DFT (PBEsol) run on MgCu2 (R-3m), under -1.5% of biaxial strain in the (111) plane finished: lattice constant a = 4.835 Å, lattice constant c = 12.17 Å